First-principles data

Crystal  Case  Theory  Remark  Minimum P-Ti distance between adsorbate P and surface Ti [angstrom]  Largest Δr(P–H) upon adsorption [angstrom]
PH3 on clean TiC(100)  coverage 0.82 per nm², intact  r2SCAN+rVV10  at best metastable, as a reacted form is lower in r2SCAN+rVV10  2.65  -0.005